Computed values

Q: What does DFT (r2SCAN) give for an O atom (bonded to 2 In, 1 Ga and 1 Zn; 3.57 Å from the defect) at an O vacancy (charge 0; the missing O was bonded to 1 In, 1 Ga and 1 Zn; nearest metals Zn at 1.7 Å, Ga at 1.7 Å, In at 2.5 Å, Ga at 2.6 Å and In at 2.9 Å) in amorphous InGaZnO4 (remark: not checked against measurements; a learned potential made the glass; includes a lasting rearrangement of the glass; with the core hole its sign may differ)?
A: The initial-state O 1s binding-energy shift (relative to its element's mean in the defect-free film) is -0.18 eV and the initial-state O 1s binding-energy shift (relative to the same atom without the defect) is -0.23 eV.